amorphous HfO2 with 6.7 OH per nm², reaction O-H* + BuCHCH2 → O-(BuCHCH2·H)* (BuCHCH2 = 1-hexene), 1.19 nm² cell; r²SCAN+rVV10 (remark: this method missed its lab check on barriers; one patch of a glass that a learned potential made); transition-state energy relative to the adsorbed state: 1.68 eV; apparent barrier (transition state vs. separated reactants): 0.80 eV
clean MgO(100), Si atom (bonded to 3 H and N, and to O of the surface) of intact adsorbed SiH3(NiPr2), areal coverage of 0.71 per square nanometer; PBEsol ΔSCF on r²SCAN+rVV10 geometries (remark: not checked against measurements); shift in Si 2p3/2 binding energy from that of Si bonded to 3 H and N in SiH3(NiPr2) vapor: -1.36 eV
wz-Al0.67Sc0.33N:Zn,Si with 2.08% Zn and 2.08% Si as percentages of all cation sites, zero stress, one Al30Sc16SiZnN48 special quasirandom structure (SQS), single-domain; DFT-PBEsol (remark: not checked against measurements); piezoelectric coefficient e33: 2.69 C/m²; piezoelectric coefficient e31: -0.76 C/m²; piezoelectric coefficient e15: -0.26 C/m²; e31,f: -2.65 C/m²
adsorbate-free Ru (0001) facet, surface Ru atom (bonded to H and 9 Ru, and to C of the adsorbate; 0.1 Å above the adsorbate-free surface's top heavy atom) beside the adsorbed product of the step RuCp2 → C10H9Ru* + H* (RuCp2 dissociates at a C-H bond of a ring), areal coverage of 0.99 per square nanometer; r²SCAN ΔSCF on r²SCAN+rVV10 geometries (remark: its lab check passed, but had no case like this; the product may have lower forms); binding energy E_b of the ruthenium 3d5/2 level with respect to the Fermi energy after calibration to one experimental line: 279.84 eV; Ru 3d5/2 core-level shift with respect to the substrate line: -0.15 eV; initial-state contribution to the Ru 3d5/2 core-level shift relative to the substrate peak: -0.14 eV; final-state (screening) contribution to the Ru 3d5/2 binding energy shift from the substrate line: -0.01 eV